DFT results

DFT-PBEsol gives Sc2NbZn in P4/mmm an atomic volume of 18.8 Å^3/atom.